DFT results

| Formula | Symmetry | Case | Functional | Remark | Result |
|---|---|---|---|---|---|
| Si | #227 | interstitial Zr at a vacancy Frank partial dislocation, Burgers vector 1/3⟨111⟩, line along ⟨110⟩, fault plane (111), core structure: 5/7 ring, with every atom fourfold, one defect per 15.4 Å of line | HSE06 on r²SCAN geometries | not checked against measurements | charge transition level ε(0/-1) in the bulk, relative to the VBM 1.07 eV |
| SiC | #216 | aluminum interstitial at the C-core Lomer edge dislocation, Burgers vector 1/2⟨110⟩, line along ⟨110⟩, glide plane (001), core structure: 5/7 ring, one defect per 12.3 Å of line | r2SCAN | not checked against measurements; the crystal between the cell's cores is strongly sheared | +3/-1 charge-state transition energy at the dislocation core, referenced to the bulk valence band edge 0.93 eV |
| GaP (gallium phosphide) | #216 | As_Ga at the Ga core of the 90° Shockley partial dislocation, Burgers vector 1/6⟨112⟩, line along ⟨110⟩, glide plane (111), core structure: glide set, with the double-period reconstruction, one defect per 15.4 Å of line | r2SCAN | not checked against measurements | charge transition level ε(+2/+1) in the bulk, relative to the VBM 0.43 eV; charge transition level ε(+1/0) in the bulk, relative to the VBM 0.87 eV |
| GaAs | F-43m | As vacancy at the As core of the Lomer edge dislocation, Burgers vector 1/2⟨110⟩, line along ⟨110⟩, glide plane (001), core structure: 5/7 ring, one defect per 16.0 Å of line | r2SCAN | not checked against measurements; includes the potential of a charged line, which depends on the cell; the crystal between the cell's cores is strongly sheared | +1/-1 charge-state transition energy at the dislocation core, referenced to the bulk valence band edge 0.29 eV |
| GaN (gallium nitride) | #186 | F_N at an a-type edge threading dislocation, Burgers vector 1/3⟨11-20⟩, line along [0001], glide plane (1-100), core structure: 8 ring, one defect per 10.4 Å of line | r2SCAN | not checked against measurements | +2/+1 charge-state transition energy at the dislocation core, referenced to the bulk valence band edge 0.74 eV; +1/0 charge-state transition energy at the dislocation core, referenced to the bulk valence band edge 0.94 eV; 0/-2 charge-state transition energy at the dislocation core, referenced to the bulk valence band edge 1.63 eV; charge transition level ε(+2/0) in the bulk, relative to the VBM 2.10 eV |